1. Nb6SnBi (space group Pm-3): r2SCAN, with independent particles film extinction coefficient at 365 nm 3.14, real part of the film's complex refractive index at 365 nm 2.86
2. tetragonal Zr₅Te₄ (space group #87): r2SCAN, with independent particles film extinction coefficient at 365 nm 1.73, real part of the film's complex refractive index at 365 nm 2.50
3. tetragonal Sc₂Pt₂SnTe (space group #122): r2SCAN with the gap of HSE06, with independent particles film extinction coefficient at 365 nm 2.33, real part of the film's complex refractive index at 365 nm 3.15
4. Zn2Ge2Sb3As (space group C2): r2SCAN with the gap of HSE06, with independent particles film extinction coefficient at 365 nm 1.99, real part of the film's complex refractive index at 365 nm 3.67